{"formula": "trigonal copper titanium phosphide (Cu2TiP2)", "sg": "P-3m1", "xc": "r2SCAN", "remark": "without LO-TO splitting", "highest zone-center phonon [cm-1]": 348}
{"formula": "tetragonal copper indium gallium sulfide (Cu2InGaS4)", "sg": "I-4", "case": "+1.8% shear strain between [001] and [110]", "xc": "PBEsol", "energy relative to the unstrained cell [meV/atom]": 0.877, "shear stress [GPa]": 0.801}